Computed values

| compound | space group | system | method | remark | result |
|---|---|---|---|---|---|
| ZrHfS3Se | Cm | - | r²SCAN+D3(BJ) | - | atomic volume 23.2 A^3/atom |
| cubic NiAg7Al8 | Pm-3m | - | HSE03 | doubtful: the cell and its end members may not have kept one structure | mixing energy relative to NiAl and AgAl in the Pm-3m structure 10.07 meV/atom |
| triclinic Fe3Al2Si3 | P-1 | Se substitutional on Si (11-fold site), 1-in-12 replacement | r²SCAN+rVV10 | - | net spin magnetisation per cell 2 μ_B; highest spin magnetic moment among all atomic sites 0.714 μ_B |
| hexagonal CoS | - | (10-10) slab, 5.7 Å thick film | rev-vdW-DF2 | doubtful: it includes the strain energy of another functional's geometry | γ_surf 0.71 J m⁻² |
| rhombohedral Ca3Ag7Zn2 | R-3m | - | hybrid DFT (HSE06) | - | mean density of states in a window of roughly ±0.4 eV centred on E_F 0.396 states/eV per atom |
| monoclinic Sr3In4Al2 | C2/m | - | DFT (PBEsol) | - | Debye temperature Θ_D from the average sound velocity 248.8 K |
| monoclinic In7NP6 | Cm | Sn substitutional on P (site 3 of 3), 1-in-12 replacement | hybrid DFT (HSE06) | - | substitution energy 1.95 eV |
| monoclinic In2MnZr2S6 | C2/m | - | DFT (r2SCAN) | not the ground state | formation energy from the elements -1.30 eV atom⁻¹ |
| hexagonal HfNbCS | P-6m2 | Ti substitutional on Nb, 1-in-8 replacement | DFT (r2SCAN) | - | mean density of states in a window of roughly ±0.4 eV centred on E_F 0.332 states/eV per atom |
| hexagonal Zr2In | P63/mmc | - | DFT (PBEsol) | - | mean density of states in a window of roughly ±0.4 eV centred on E_F 1.038 states/eV per atom |
| orthorhombic Ti3AgCu4 | Pmm2 | Ni substitutional on Ag, 1-in-4 replacement | DFT (r2SCAN) | - | mean density of states in a window of roughly ±0.4 eV centred on E_F 0.768 states/eV per atom |
| tetragonal WMo4Si3 | I4/mcm | (1 0 1) slab, 10.9 Å thick film | r²SCAN+SOC | doubtful: it includes the strain energy of another functional's geometry | γ_surf 2.42 J m⁻² |
| MoAs2 | C2/m | Ca substituting for Mo, 1 in 12 | r²SCAN+SOC | - | mean density of states in a window of roughly ±0.4 eV centred on E_F 0.365 states/eV per atom |
| trigonal V6Ge2P | P31m | neutral Ge-site vacancy, 27-atom simulation cell | DFT (LDA) | - | mean density of states in a window of roughly ±0.4 eV centred on E_F 0.797 states/eV per atom |
| tetragonal Rh3Sn | I4/mmm | (1 0 0) slab, 7.9 Å thick film | DFT (r2SCAN) | - | work function φ 4.70 eV |
| monoclinic SnGe3Te4 | Pm | - | r²SCAN+rVV10 | - | cell parameter a 7.363 Å; lattice parameter b 4.240 Å; lattice parameter c 7.703 Å |
| tetragonal Nb5W4Mo | P4/mmm | (1 1 0) slab, 6.8 Å thick film | DFT (r2SCAN) | - | average distance from each atom to its closest neighbor 2.753 Å; distance between the top and bottom atomic planes of the slab 4.559 Å; shortest interatomic distance d_min 2.716 Å |
| tetragonal MgCu2SnSe4 | P-42m | I substitutional on Se, x_I = 12.5% | DFT (r2SCAN) | - | mean density of states in a window of roughly ±0.4 eV centred on E_F 0.182 states/eV per atom |
| monoclinic SnGeS2Se2 | P21/m | atomically thin sheet, thickness of 3 layers | HISS | doubtful | E_vac − E_VBM 7.00 eV |
| tetragonal Ta2NiPd11Al2 | I4/mmm | - | DFT (PBEsol) | - | atomic volume 14.4 A^3/atom |
| perovskite SrHfS3 | - | (1 0 0) slab, 10.6 Å thick film | r²SCAN+D3(BJ)+SOC | - | E_vac − E_CBM 4.36 eV |
| Ag3AuS2 | C2/c | neutral O interstitial, 24-atom cell, from the pure elements | hybrid DFT (HSE06) | doubtful: it includes the strain energy of another functional's geometry | ΔE_f 0.20 eV |
| tetragonal HfCrN | P4/nmm | (1 0 0) slab, 7.7 Å thick film | DFT (PBEsol) | doubtful | average distance from each atom to its closest neighbor 2.051 Å; distance between the top and bottom atomic planes of the slab 6.189 Å; shortest interatomic distance d_min 1.996 Å |
| triclinic RbSnCl2I | P-1 | - | DFT (PBEsol) | doubtful | harmonic mean of the directional hole effective masses 0.340 m_0 |